According to ωB97M-V/C-PCM//B3LYP-D4, the aqueous-phase reaction of F⁻ with SiF<sub>3</sub>-Si(OH)<sub>3</sub> (Si cluster model) that breaks the Si-Si bond (3 additional explicit H₂O, etchant at 1 mol L⁻¹, associative reaction path) (remark: this method missed its lab check) has a Gibbs energy of the fourth transition state relative to the separated reactants, Si-O forms and H transfer, 25 °C of 37.4 kJ mol⁻¹, an Int4 free energy relative to the separate reactants at 25 °C (bond broken, new group on the centre) of 4.9 kJ mol⁻¹, a G<sub>rel</sub> of the fifth TS (2 H transfers) at 25 °C, referenced to the free reactants of 22.9 kJ mol⁻¹ and a free energy of the product complex with respect to the isolated reactants at 25 °C of -172.3 kJ mol⁻¹. At the ωB97M-V/SMD//B3LYP-D4 level, the reaction SiF<sub>3</sub>-OAl(OH)<sub>2</sub>(H<sub>2</sub>O) + H2O assisted by H<sub>3</sub>PO<sub>4</sub> (aqueous Si–O cleavage, Al silicate cluster model) (3 additional explicit H₂O, etchant at 1 mol L⁻¹, associative reaction path) (remark: this method missed its lab check; includes the metal's uptake of water; the metal may hold too few waters; forms with a further bridge, which can be much lower, were left out) shows a ΔG<sub>TS4</sub> relative to the sum of the isolated reactants (Si-O scission, T = 25 °C) of 9.1 kJ mol⁻¹ and a free energy of the product complex with respect to the isolated reactants at 25 °C of -34.8 kJ mol⁻¹. At the LC-ωPBE-D3(BJ)/SMD//B3LYP-D4 level, the aqueous cleavage of the Si-O bond of Si(OSiH3)F2-OSiH3 (a cluster model of SiO2) by F⁻ (4 further explicit waters, etchant at 1 mol/L, associative path) (remark: this method missed its lab check; in ωB97M-V/SMD it lies below a neighboring minimum, so is no barrier from that side) shows a ΔG<sub>TS4</sub> relative to the sum of the isolated reactants (Si-O scission, T = 25 °C) of 34.6 kJ mol⁻¹. According to ωB97M-V/SMD//B3LYP-D4, the aqueous oxidation of the In-P bond of In(OH)2(H2O)-PH2 (a cluster model of InP) by H2O2 (3 further explicit waters, etchant at 1 mol/L, multistep oxidation) (remark: this method missed its lab check; includes the metal's uptake of water; the metal may hold too few waters) has a ΔG(TS4) vs. separated reactants (2 H transfers, 25 °C) of -293.2 kJ mol⁻¹, a Gibbs energy of the fourth intermediate relative to the separated reactants (with the bond whole and a new group other than water on the metal after the oxidant has split, 25 °C) of -294.2 kJ/mol and a relative free energy ΔG of the In–P bond-breaking transition state TS5 at 25 °C (separated reactants taken as zero) of -292.5 kJ mol⁻¹. According to PBE0-D3(BJ)/SMD//B3LYP-D4, Ta–O bond cleavage in TaO(OH)<sub>2</sub>-OTaO(OH)<sub>2</sub> (a cluster model of Ta<sub>2</sub>O<sub>5</sub>) by HF<sub>2</sub>⁻ in aqueous solution (1 M etchant, 4 more waters treated explicitly, bond from the metal to the incoming group forms first) (remark: this method missed its lab check; includes the metal's uptake of water; the metal may hold too few waters; forms with a further bridge, which can be much lower, were left out) has a ΔG<sub>TS4</sub> relative to the sum of the isolated reactants (Ta-O scission, T = 25 °C) of -78.3 kJ mol⁻¹ and a free energy of the product complex with respect to the isolated reactants at 25 °C of -101.6 kJ mol⁻¹. According to ωB97M-V/C-PCM//B3LYP-D4, the aqueous cleavage of the Si-N bond of Si(NHSiH3)(NH2)2-NHSiH3 (a cluster model of silicon nitride) by HF2⁻ with NH4⁺ (3 further explicit waters, etchant at 1 mol/L, its parts already together, associative path) (remark: this method missed its lab check; in ωB97M-V/SMD it lies below a neighboring minimum, so is no barrier from that side) has a fourth transition-state free energy with respect to infinitely separated reactants (hydrogen transfer, 25 °C) of -11.0 kJ mol⁻¹. According to r2SCAN-D4/SMD//B3LYP-D4, the aqueous cleavage of the Ge-N bond of GeF3-NHGe(OH)3 (a cluster model of the oxidised surface of a nitride of Ge) by H2O2 (keeping its O-O bond) (3 further explicit waters, etchant at 1 mol/L, associative path) (remark: this method missed its lab check) has a Gibbs energy of the fourth transition state relative to the separated reactants, Ge-O forms and H transfer, 25 °C of -23.6 kJ mol⁻¹, a ΔG of adduct intermediate IM4 with respect to the separate reactants at 25 °C of -67.0 kJ mol⁻¹, a free-energy difference at 25 °C (fifth intermediate, an adduct, minus separated reactants) of -60.7 kJ mol⁻¹ and a free energy of the product complex with respect to the isolated reactants at 25 °C of -55.4 kJ mol⁻¹. At the LC-ωPBE-D3(BJ)/SMD//B3LYP-D4 level, the aqueous cleavage of the Si-N bond of Si(NH2)3-N(CH3)SiH3 (a cluster model of SiCN) by HF with H3O⁺ (3 further explicit waters, etchant at 1 mol/L, its parts already together, associative path) (remark: this method missed its lab check) shows a relative Gibbs energy of TS4 (Si-F bond forming, 25 °C, separated reactants = 0) of -82.3 kJ mol⁻¹, a ΔG of adduct intermediate IM4 with respect to the separate reactants at 25 °C of -156.2 kJ mol⁻¹, a ΔG(TS6) vs. separated reactants, H transfer, T = 25 °C of -124.5 kJ mol⁻¹, a Gibbs energy at 25 °C of the sixth reaction intermediate (adduct) minus that of the separated reactants of -132.6 kJ mol⁻¹ and a TS7 Gibbs energy relative to the reactant asymptote, Si-N bond rupture, 25 °C of -110.7 kJ mol⁻¹. According to ωB97M-V/SMD//B3LYP-D4, Si-C cleavage by NH<sub>2</sub>O⁻(aq) in SiF<sub>3</sub>-CH<sub>2</sub>SiH<sub>3</sub> (cluster model for SiC or SiCO) (3 additional explicit H₂O, etchant at 1 mol L⁻¹, associative reaction path) (remark: this method missed its lab check) has a fourth transition-state free energy with respect to infinitely separated reactants (hydrogen transfer, 25 °C) of 58.4 kJ mol⁻¹, a ΔG of adduct intermediate IM4 with respect to the separate reactants at 25 °C of -32.3 kJ mol⁻¹, a Gibbs energy of the fifth transition state relative to the separated reactants (Si-C breaks and H transfer, 25 °C) of 43.1 kJ/mol and a free energy of the product complex with respect to the isolated reactants at 25 °C of -142.0 kJ mol⁻¹. According to ωB97M-V/SMD//B3LYP-D4, Si–N bond rupture upon H<sub>3</sub>PO<sub>4</sub> attack on the silicon nitride model compound SiF<sub>3</sub>-N(SiH<sub>3</sub>)<sub>2</sub> in aqueous media (2 additional explicit H₂O, etchant at 1 mol L⁻¹, associative reaction path) (remark: this method missed its lab check) has a relative Gibbs energy of TS4 (Si-O bond forming, 25 °C, separated reactants = 0) of 36.0 kJ mol⁻¹, a ΔG of adduct intermediate IM4 with respect to the separate reactants at 25 °C of -1.1 kJ mol⁻¹, a Gibbs free energy of TS5 (H transfer) relative to the separated reactants at 25 °C of -0.8 kJ mol⁻¹, a free-energy difference at 25 °C (fifth intermediate, an adduct, minus separated reactants) of -9.0 kJ mol⁻¹, a Gibbs energy of the sixth transition state relative to the separated reactants (Si-N breaks and H transfer, 25 °C) of 15.3 kJ/mol and a free energy of the product complex with respect to the isolated reactants at 25 °C of -19.8 kJ mol⁻¹. According to ωB97M-V/SMD//B3LYP-D4, aqueous-phase Si–Sb bond cleavage of SiF<sub>3</sub>–SbH<sub>2</sub> by the HF<sub>2</sub>⁻ anion (cluster model of Si doped with Sb) (3 additional explicit H₂O, etchant at 1 mol L⁻¹, associative reaction path) (remark: this method missed its lab check) has a fourth transition-state free energy with respect to infinitely separated reactants (hydrogen transfer, 25 °C) of -14.2 kJ mol⁻¹ and a free energy of the product complex with respect to the isolated reactants at 25 °C of -125.7 kJ mol⁻¹. According to ωB97M-V/SMD//B3LYP-D4, Si–N bond rupture upon NH<sub>3</sub> attack on the silicon nitride model compound Si(NH<sub>2</sub>)<sub>3</sub>-NH<sub>2</sub> in aqueous media (3 additional explicit H₂O, etchant at 1 mol L⁻¹, associative reaction path) (remark: this method missed its lab check; in ωB97M-V/SMD it lies below a neighboring minimum, so is no barrier from that side) has a ΔG<sub>TS4</sub> relative to the sum of the isolated reactants (Si-N scission, T = 25 °C) of 55.1 kJ mol⁻¹. At the ωB97M-V/C-PCM//B3LYP-D4 level, Ti–O bond cleavage in Ti(OH)<sub>3</sub>-OTi(OH)<sub>3</sub> (a cluster model of TiO<sub>2</sub>) by H<sub>3</sub>PO<sub>4</sub> in aqueous solution (1 supplementary explicit water, [etchant] 1 mol/L, the new group coordinating to the metal as the first step) (remark: this method missed its lab check; in ωB97M-V/SMD it lies below a neighboring minimum, so is no barrier from that side; includes the metal's uptake of water; the metal may hold too few waters; forms with a further bridge, which can be much lower, were left out) shows a ΔG<sub>TS4</sub> relative to the sum of the isolated reactants (Ti-O scission, T = 25 °C) of 9.0 kJ mol⁻¹. According to r2SCAN-D4/SMD//B3LYP-D4, the aqueous cleavage of the Si-O bond of Si(OH)F2-OSiH3 (a cluster model of SiO2) by HF (1 further explicit water, etchant at 1 mol/L, associative path) (remark: this method missed its lab check; a structure keeps a stray imaginary mode) has a ΔG<sub>TS4</sub> relative to the sum of the isolated reactants (Si-O scission, T = 25 °C) of 24.6 kJ mol⁻¹. According to r2SCAN-D4/SMD//B3LYP-D4, the aqueous cleavage of the Si-N bond of Si(NH2)2(OH)-N(SiH3)2 (a cluster model of silicon nitride) by H2F3⁻ (3 further explicit waters, etchant at 1 mol/L, associative path) (remark: this method missed its lab check; in ωB97M-V/SMD it lies below a neighboring minimum, so is no barrier from that side) has a fourth transition-state free energy with respect to infinitely separated reactants (hydrogen transfer, 25 °C) of -24.9 kJ mol⁻¹ and a Gibbs free energy of TS5 (H transfer) relative to the separated reactants at 25 °C of -22.5 kJ mol⁻¹. According to LC-ωPBE-D3(BJ)/SMD//B3LYP-D4, the aqueous cleavage of the Si-Si bond of SiF<sub>3</sub>-SiF<sub>3</sub> (a cluster model of silicon) by F⁻ (3 additional explicit H₂O, etchant at 1 mol L⁻¹, associative reaction path) (remark: this method missed its lab check; in ωB97M-V/SMD it lies below a neighboring minimum, so is no barrier from that side) has a fourth transition-state free energy with respect to infinitely separated reactants (hydrogen transfer, 25 °C) of -34.4 kJ mol⁻¹ and a Gibbs energy of the fifth transition state relative to the separated reactants (Si-O forms and 2 H transfers, 25 °C) of -32.4 kJ/mol.